Task: estimate the transition-state theory on optB88-vdW//r2SCAN+rVV10 result for the reaction Ru(tmm)(CO)3 → Ru(tmm)(CO)2* + CO* (Ru(tmm)(CO)3 = tricarbonyl(trimethylenemethane)ruthenium) at a full inhibitor layer of 3-hexyne (bound by hexyne → C6H9* + ½ H2; 2.8 per nm²) on bare TiN(100) surface (1.78 nm² cell, gas at 10 Pa) (remark: not checked against measurements; from a constrained structure, not a true saddle; its electronic state is in doubt; with estimated vibrations).
Answer: Arrhenius activation energy Ea with the adsorbed state as initial state, T = 250 °C 1.79 eV, log10(k/s⁻¹) from the adsorbed state at 250 °C -4.2, common logarithm of the rate coefficient for the reverse process (per second) at 250 °C 4.3 and log10 of the site-normalized forward reaction rate in s⁻¹ at 250 °C, treating the reaction as irreversible -12.9

Q: What does r2SCAN give for a freestanding 0.67 nm (110) film of tungsten (Im3̄m) (3 atomic layers)?
A: The relaxed interlayer distance between layers 1 and 2 from the top is 2.172 Å and the relaxed interlayer distance between layers 2 and 3 from the top is 2.172 Å.

Task: estimate the PBEsol result for the Σ59 (553)[1-10] symmetric tilt grain boundary in diamond-cubic Si (remark: not checked against measurements; may depend on the cell's size).
Answer: separation energy 2.89 J/m^2

Task: estimate the r2SCAN+rVV10 result for AlN (wurtzite), Mg content 33.3% and V content 16.7% of cation sites (stress-free, one quasi-random Al24Mg16V8N48 cell, single domain) (remark: not checked against measurements).
Answer: elastic modulus C11 289 GPa, elastic modulus C12 126 GPa, elastic modulus C13 110 GPa, elastic modulus C33 197 GPa and elastic modulus C44 87 GPa